Calculations on an N dangling bond bonded to two Si and one Ga, close to the interface of Si3N4 on polar Al0.25Ga0.75N faces (1.3 Å into the amorphous Si3N4 from interface 1, the metal face, (0001), of Al0.25Ga0.75N against Si3N4) with TASK (remark: one site in one model; shallow levels aren't counted; the carrier is trapped on other atoms nearby) yield an equilibrium charge state with E_F = E_VBM of Al0.25Ga0.75N of 1 e and a stable charge state at the CBM of Al0.25Ga0.75N of -1 e.
Calculations on an Al vacancy near the interface of SiO2 on the polar faces of Al0.25Ga0.75N (1.4 Å into the Al0.25Ga0.75N from interface 2, the N face, (000-1), of Al0.25Ga0.75N against SiO2, at a site bonded to 4 N) with hybrid DFT (HSE06) (remark: one site in one model; shallow levels aren't counted; the defect moves or rebonds away from this site; includes a wider rearrangement of the stack) yield an equilibrium charge state with E_F = E_VBM of Al0.25Ga0.75N of 3 e and a stable charge state at the CBM of Al0.25Ga0.75N of -3 e.
With HISS, we obtain for N-on-O substitution close to the Al2O3/Al0.25Ga0.75N(0001) heterointerface (0.7 Å into the amorphous Al2O3 from interface 1, the Ga face, (0001), of Al0.25Ga0.75N against Al2O3, at a site bonded to 2 Al + 1 Ga) (remark: one site in one model; shallow levels aren't counted) an equilibrium charge state with E_F = E_VBM of Al0.25Ga0.75N of 3 e and a stable charge state at the CBM of Al0.25Ga0.75N of -1 e.